[RPBE//r2SCAN+rVV10] LiF (100) surface, ligand transfer F* + HI → I* + HF, which hands I to a top Li atom (originally bonded to 5 F), 1.18 nm² supercell (remark: r2SCAN+rVV10 missed its lab check on barriers; a higher saddle may lie on the way; no saddle was found; the ligand ends on another atom): maximum energy climb along the path through desorption, from any state to a later one = 0.62 eV
[BEEF-vdW on rescaled rev-vdW-DF2 geometries] outward diffusion of C at the stepped Rh(211) surface, 1.4 C atoms/nm², from its most stable site 2.15 to 4.3 Å deep to that up to 2.15 Å deep (remark: the same calculation in rev-vdW-DF2 missed its lab check): zero-point-exclusive overall barrier height = 1.47 eV